First-principles data

amorphous SiN:H network in which H makes up 20% of the atoms (Si<sub>44</sub>N<sub>62</sub>H<sub>26</sub> cell), reaction Si-N + H2O → Si-OH + H-N of one molecule with one Si-N bond, one bond chosen as representative, 1.76 Å long, coordination 4 N at the attacked Si and 3 Si at the leaving N, angles to the bond at that N 120° and 122° by r2SCAN+rVV10 (remark: the glass is a bond-switching model; the attacked bond doesn't fully break) -> ΔE<sub>ZPE</sub> at the TS (vs. free gas + empty glass) 0.04 eV
TiN(111) with a full O layer on the sites of the next N layer and one third of the O terminated by H, versus amorphous SiO<sub>2</sub> (4.1 OH/nm²), initial uptake of MoCl5 after the inhibitor trimethoxy(propyl)silane (100 Pa; a layer with a one-molecule gap in each cell wherever it stays), gas-phase precursor at a pressure of 10 Pa by transition-state theory on r2SCAN+rVV10 (no better than guessing on published processes) (remark: this method missed its lab check on sticking probabilities; first steps on ideal surfaces, not a film's selectivity; one patch of a glass that a learned potential made; the slab has a lower form; this approach missed its lab check on selectivity; uptake on SiO2 may be too low; uptake on oxidised TiN is rough) -> base-10 logarithm of the oxidized-TiN-to-SiO<sub>2</sub> uptake rate ratio at 250 °C 1.0, base-10 logarithm of the oxidized-TiN-to-SiO<sub>2</sub> uptake rate ratio at 400 °C 1.8, base-10 logarithm of the oxidized-TiN-to-SiO<sub>2</sub> uptake rate ratio at 550 °C 2.2
amorphous indium gallium zinc oxide with an atomic ratio of In:Ga:Zn = 4:1:1, In atom (bonded to 5 O; 2.90 Å from the defect) at an O vacancy holding two H (charge +2; as one H on metal and a hydroxyl; the missing O was bonded to 4 In; nearest metals In at 2.1 Å, In at 2.2 Å, In at 2.3 Å, In at 2.7 Å and In at 3.6 Å) by HSE06 on r2SCAN geometries (remark: such values missed their lab check, which had only other elements; a learned potential made the glass; includes a lasting rearrangement of the glass; the sign means little, as η is near 1) -> nuclear quadrupole interaction constant C_Q(¹¹⁵In) 302 MHz
[Pt(C<sub>2</sub>H<sub>8</sub>N<sub>2</sub>)(H<sub>2</sub>O)<sub>2</sub>]²⁺ complex in water, square planar, singlet, ligand bound by 2 amine N; ligand, in any protonation state: ethylenediamine by ωB97M-V/SMD//B3LYP-D4 with 12 explicit outer waters -> intrinsic atomic orbital charge summed over the explicit outer waters 0.42 e
a-InGaZnO<sub>4</sub> (low density, 5.53 g/cc), O atom (neighbours In at 2.04 Å (which has 5 O), In at 2.10 Å (5 O), In at 2.11 Å (6 O)), pristine structure from quench run 2, 1 eV line broadening, absolute energy scale set by the measured peak of ZnO by LAK with a full core hole on r2SCAN geometries (remark: such values missed their lab check; a learned potential made the glass) -> O K-edge onset energy (σ = 0.25 Mb) 531.44 eV, O K-edge XAS centroid (528–548 eV) 538.22 eV, 1st peak energy in O K-XANES (of 3 peaks) 533.2 eV, O K-edge absorption peak energy (2nd of 3 peaks) 536.3 eV, O K-edge absorption peak energy (3rd of 3 peaks) 539.7 eV
half-monolayer (2×1) phase of O in triply coordinated sites on Mo(110), O atom (in C2F3O2; bonded to C) of reacted CF3COOH (split into C2F3O2 (on Mo) and H (on Mo)), surface coverage 0.89 nm⁻² by r2SCAN ΔSCF on r2SCAN+rVV10 geometries (remark: its lab check passed, but had no case like this; other products may be lower) -> O 1s core-level binding energy (CLBE, Fermi-level reference, aligned to one measured peak) 531.38 eV
Si<sub>3</sub>H<sub>8</sub>* + F* -> SiH<sub>3</sub>SiH<sub>2</sub>SiH<sub>2</sub>* + HF* step on the Si-terminated Mo<sub>5</sub>Si<sub>3</sub>(110) slab by harmonic transition-state theory on optB88-vdW//rev-vdW-DF2 (remark: the same calculation in rev-vdW-DF2 missed its lab check on barriers; a bond is so stretched that an adsorbate may be little more than its pieces; only an estimate, as no saddle converged; a reactant or product has no intact minimum) -> log10 of the reverse reaction rate per site in s⁻¹ at unit coverages and 300 °C 12.8
Ta2N (space group P-31m), Co migration by the interstitial mechanism by r²SCAN (remark: not checked against measurements) -> migration barrier within the (001) plane 1.93 eV, 3D migration barrier 2.63 eV, formation energy of the highest transition state for Co migration, referenced to bulk Co 5.68 eV
diamond-cubic Ge (space group Fd-3m) by HSE06 -> Ge–Ge distance to the 4 nearest Ge neighbors 2.46 Å, radial force constant k<sub>r</sub> between germanium and each of the 4 closest germanium atoms 7.2 eV/Å²
hydroxylated α-cristobalite SiO<sub>2</sub>(101) (single silanols, 4.9 OH/nm²), surface O atom (bonded to Si, and to Al of the adsorbate; 0.3 Å below the adsorbate-free surface's top heavy atom) beside the adsorbed product of the step O-SiMe3* + AlMe3 → O-AlMe2* + SiMe4 (earlier: SiMe3(NMe2) binds at O-H and loses NMe2 as HNMe2), surface coverage 0.61 nm⁻² by r2SCAN ΔSCF on r2SCAN+rVV10 geometries (remark: its lab check passed, but had no case like this; the product may have lower forms) -> O 1s binding energy (referenced to the vacuum level of the adsorbate-free surface, calibrated to one measured line) 536.63 eV, binding energy offset of the oxygen 1s photoemission peak from the substrate's own peak -1.34 eV, O 1s XPS shift due to initial-state effects, measured from the substrate's own peak -1.19 eV, final-state (screening) contribution to the O 1s binding energy shift from the substrate line -0.15 eV
GeAsSe (space group Pnna), Ni<sub>i</sub> defect by DD-RSH-CAM -> d<sub>min</sub>(Ni–Se), q = +2 2.47 Å, d<sub>min</sub>(Ni–As), q = +1 2.40 Å
HfCp(NMe2)3 adsorbed on 4H-SiC(0001), with one H on each top Si atom, coverage 1.02 per nm², intact by RPBE-D3//r2SCAN+rVV10 (remark: not checked against measurements) -> adsorption energy, defined as E(adsorbate/surface) − E(surface) − E(free adsorbate) -0.65 eV
cyclo-CH(SiI<sub>3</sub>)CHCHCHCH/NiSi(111) (Ni/Si termination) by rev-vdW-DF2 (remark: this method missed its lab check on binding energies) -> adsorption free energy in the harmonic approximation at 200 °C and 10 Pa -0.50 eV, adsorption free energy in the harmonic approximation at 300 °C and 10 Pa -0.16 eV, adsorption free energy in the harmonic approximation at 400 °C and 10 Pa 0.17 eV
C dangling bond (backed by three Si, a C adatom on the hollow site) near the interface of SiO2 on the polar faces of 4H-SiC (model 3), 0.4 Å into the amorphous SiO2 from interface 1, the Si face, (0001), of 4H-SiC against SiO2, Fermi level at the VBM of 4H-SiC, against H2 molecules by HISS (remark: one site in one model; not checked against measurements) -> formation energy of the defect in charge state +1 relative to the same site passivated by hydrogen 2.18 eV, formation energy of the defect in charge state 0 relative to the same site passivated by hydrogen 2.49 eV, formation energy of the defect in charge state -1 relative to the same site passivated by hydrogen 5.09 eV
fcc Rh(111)/TiC(001)/fcc Rh(111) junction with 4 atomic layers of rock-salt TiC, bottom-to-top order, 15:10:15 commensurate interface supercell (surface cells per layer), max. strain 1.4%, layer-to-layer twist of close-packed rows 4°, then 4°, top electrode twinned with respect to the bottom one by r²SCAN (remark: this method missed its lab check; an idealized interface; it has moments that may be an artifact) -> adhesion energy between the TiC and the upper Rh 2.92 J/m²
zinc monoxide (ZnO), H<sub>i</sub>-Na<sub>Zn</sub> associate, charge 0, Cs symmetry, local vibrational mode: the 3rd highest of 4, a bend or wag of H across its bond to O by r²SCAN -> harmonic vibrational frequency 840 1/cm, harmonic LVM frequency ω after D-for-H substitution at the defect 621 1/cm
formation of Pt(N(CH₃)₂)Cl(CO)₂ and SiH₃Cl from PtCl₂(CO)₂ and SiH₃N(CH₃)₂ by gas-phase ligand exchange by transition-state theory with Eckart tunneling on ωB97M-V//ωB97X-D3(BJ) (remark: not checked against measurements) -> log₁₀[k<sub>∞</sub>(100 °C)/(cm³ molec⁻¹ s⁻¹)] -23.4, log₁₀[k<sub>∞</sub>(200 °C)/(cm³ molec⁻¹ s⁻¹)] -22.0, log₁₀[k<sub>∞</sub>(300 °C)/(cm³ molec⁻¹ s⁻¹)] -21.1, log₁₀[k<sub>∞</sub>(400 °C)/(cm³ molec⁻¹ s⁻¹)] -20.3
amorphous indium gallium zinc oxide with an atomic ratio of In:Ga:Zn = 10:1:1, In atom (bonded to 6 O; 2.70 Å from the defect) at interstitial H (charge -1; as a hydroxyl; nearest metals In at 2.4 Å, In at 2.5 Å, In at 2.6 Å, In at 2.7 Å and In at 2.9 Å) by HSE06 on r2SCAN geometries (remark: such values missed their lab check, which had only other elements; a learned potential made the glass; the structure isn't a minimum in HSE06; it may ionize in a larger cell; metals trap two of the electrons, and in HSE06 such forms are almost never as stable as charge +1; includes a lasting rearrangement of the glass) -> nuclear quadrupole interaction constant C_Q(¹¹⁵In) 167 MHz
reaction Ir(C2H4)2(acac)(g) + 47/4 O2(g) → Ir(s) + 9 CO2(g) + 15/2 H2O(g), acac: acetylacetonate by r2SCAN+rVV10//rev-vdW-DF2 (remark: this method missed its lab check, putting depositions too far uphill) -> ΔE<sub>el</sub> for the reaction -49.08 eV, ΔG at 200 °C with each gas at 1 bar -51.09 eV, ΔG at 300 °C with each gas at 1 bar -51.56 eV, ΔG at 400 °C with each gas at 1 bar -52.03 eV
cyclo[CH<sub>2</sub>CH<sub>2</sub>CHCHCH]* on Al-terminated θ-CuAl<sub>2</sub>(001) by r2SCAN+rVV10//rev-vdW-DF2 (remark: the same calculation in rev-vdW-DF2 missed its lab check) -> formation energy (reference species: CH<sub>4</sub>(g), H<sub>2</sub>(g)) 4.56 eV
monoclinic P21/c Hf<sub>0.5</sub>Zr<sub>0.5</sub>O<sub>2</sub> with 12.5% of the cation sites substituted by Mo and 6.25% left vacant for charge compensation, 0 GPa, Zr<sub>14</sub>Hf<sub>12</sub>Mo<sub>4</sub>O<sub>64</sub> quasirandom supercell, single configuration by r²SCAN (remark: not checked against measurements) -> ε<sub>∞</sub> (mean) 4.91
MgO (space group Fm-3m), interstitial Ge, in the lowest form on its migration path by r²SCAN (remark: not checked against measurements) -> relaxation volume ΔV<sub>rel</sub> of the +2 charge state, Fermi energy at the valence band edge 30.6 Å^3, V<sub>rel</sub> (q = +2, E<sub>F</sub> = CBM) 50.2 Å^3
one Na atom on free-standing graphene with a single C vacancy, at 6% biaxial tension, where it lands, in a periodic sheet of 71 atoms by r2SCAN+rVV10 -> vacuum level on the atom's side minus Fermi level 4.06 eV
ferroelectric orthorhombic (Pca2_1) Hf<sub>0.5</sub>Zr<sub>0.5</sub>O<sub>2</sub>(111) sandwiched between short-circuited Rh(111) electrodes, 6-cation-plane slab with ordered cations, fcc Rh epitaxially strained to the slab, atomically abrupt contacts, no domain walls, zero of polarization at cubic fluorite by TASK on r2SCAN+rVV10 geometries (remark: not checked against measurements) -> out-of-plane internal field E<sub>int</sub> in the film (positive if parallel to the polarization) 0.7 MV/cm
amorphous Al<sub>2</sub>O<sub>3</sub> with 7.2 OH per 100 Å² of surface, MoO2Cl2 adsorbed on a full inhibitor layer of butanoic acid (bound by nPrCOOH + OH* → C4H7O2* + H2O; 4.5 per nm²), 1.11 nm² supercell, gas pressure 10 Pa by transition-state theory on optB88-vdW//r2SCAN+rVV10 (remark: not checked against measurements; one patch of a glass that a learned potential made; the slab has a lower form; with estimated vibrations) -> log10(θ) at adsorption-desorption equilibrium for the intact molecule, 400 °C, reactions ignored -8.8
bare Ru(0001) surface, reaction [C6H17N2Si]* + RuCp2 → C5H5* + [C6H17N2Si]Ru(C5H5)* (RuCp2 = bis(cyclopentadienyl)ruthenium) at a full inhibitor layer of bis(dimethylamino)dimethylsilane (bound by SiMe2(NMe2)2 → SiC6H17N2* + ½ H2; 1.9 per nm²), less one molecule per cell,, 1.57 nm² supercell, gas pressure 10 Pa by transition-state theory on rev-vdW-DF2//r2SCAN+rVV10 (remark: not checked against measurements; from a constrained structure, not a true saddle; with estimated vibrations) -> log10 k<sub>fwd</sub> (k<sub>fwd</sub> in s⁻¹, adsorbed reactant) at 250 °C -1.7
the aqueous equilibrium [RuF2(H2O)4]⁺ ⇌ [RuF2(OH)(H2O)3] + H⁺ by ωB97M-V/C-PCM//B3LYP-D4 with no outer waters and a literature proton hydration energy (remark: the same calculation in ωB97M-V/SMD missed its lab check) -> dissociation constant (pKa, 25 °C) -0.1
gas-phase reaction Si(vinyl)4 → Si(vinyl)3 + vinyl by a collision-limit estimate on ωB97M(2)//PBE0-D3(BJ) (remark: not checked against measurements) -> log10 of the upper limit to the high-pressure-limit rate constant (s⁻¹) at 200 °C -25.8, log10 of the upper limit to the high-pressure-limit rate constant (s⁻¹) at 300 °C -17.9, log10 of the upper limit to the high-pressure-limit rate constant (s⁻¹) at 400 °C -12.3
dissociation of adsorbed CHC(O)CF<sub>2</sub>O into adsorbed CHC(CF<sub>2</sub>)O and O on Cu(111) by harmonic transition-state theory on r2SCAN+rVV10//rev-vdW-DF2 (remark: the same calculation in rev-vdW-DF2 missed its lab check on barriers) -> log10(k<sub>1</sub>/s⁻¹), forward step, T = 200 °C -4.7, log10(k<sub>1</sub>/s⁻¹), forward step, T = 300 °C -1.6, log10(k<sub>1</sub>/s⁻¹), forward step, T = 400 °C 0.7, log10 of the reverse reaction rate per site in s⁻¹ at unit coverages and 300 °C 10.4
outward diffusion of F at the Al-terminated γ-TiAl(110) surface, indices of the four-atom cell, 1.5 F atoms/nm², from its most stable site up to 2.15 Å deep to that on the surface by BEEF-vdW on rescaled rev-vdW-DF2 geometries (remark: not checked against measurements) -> overall barrier height excluding zero-point energy 0.44 eV
Rh(acac)(cod) adsorbed on Rh(111), acac: acetylacetonate, cod: 1,5-cyclooctadiene by rev-vdW-DF2 -> vibrational zero-point energy change accompanying adsorption -0.08 eV, total net Bader charge summed over the adsorbate atoms -0.35 e, ΔWF on adsorption, 1.57 nm² per adsorbate -1.26 eV, harmonic ν<sub>max</sub> of the adsorbate 3028 1/cm
OH-covered monoclinic HfO<sub>2</sub>(-111) (2.3 terminal OH nm⁻², 2.3 bridging OH nm⁻²), band of the O-H stretch of hydrogen-bonded OH bonded to two Hf (the lower in wavenumber of 2 such; one mode per cell) at the reacting site before the step (O)2HfCl2* + H2O → (O)2HfCl(OH)* + HCl (earlier: HfCl4 binds at O-H and loses Cl as HCl, then the grafted group loses Cl as HCl to another O-H), 1.3 nm² surface cell by PBEsol (remark: such values missed their lab check in r2SCAN+rVV10) -> harmonic frequency 2723 1/cm